First-principles data

Task: estimate the r2SCAN+SOC result for the (010) surface of Nb5Te [Cmmm] (20.6 Å film).
Answer: calculated E_gap 0.00 eV

Task: estimate the hybrid DFT (HSE06) result for rhombohedral In5NP2Sb2(11-20) surface [#160] (4.2 Å thick layer).
Answer: calculated E_gap 2.14 eV

Task: estimate the DFT (r2SCAN) result for orthorhombic LaRu2AlO6(010) surface [#31] (11.1 Å thick layer).
Answer: calculated E_gap 0.00 eV

Q: What does DFT (PBEsol) give for tetragonal MoRh3Zn2(101) surface [#123] (8.2 Å thick layer)?
A: The calculated E_gap is 0.00 eV.

Task: estimate the DFT (r2SCAN) result for monoclinic In3Ga2P3Sb2 [#8].
Answer: calculated E_gap 0.35 eV

Q: What does DFT (PBEsol) give for tetragonal Sc3Ru2Pt [#123]?
A: The calculated E_gap is 0.00 eV.

Q: What does hybrid DFT (HSE06) give for monoclinic La3Pt2Ge4 [#12]?
A: The calculated E_gap is 0.00 eV.

Q: What does DFT (r2SCAN) give for orthorhombic W4Ru3Ir [#42]?
A: The calculated E_gap is 0.00 eV.

Task: estimate the HISS result for orthorhombic Ca2BN2F [#62].
Answer: calculated E_gap 4.75 eV

Q: What does rev-vdW-DF2 give for monoclinic NbSn2PtTe4Se4 [#10]?
A: The calculated E_gap is 0.00 eV.

Q: What does hybrid DFT (HSE06) give for monoclinic Sc2Zr2O7(010) surface [#12] (8.9 Å thick layer)?
A: The calculated E_gap is 5.48 eV.

Task: estimate the hybrid DFT (HSE06) result for tetragonal Ir5ZnAl4 [#123].
Answer: calculated E_gap 0.00 eV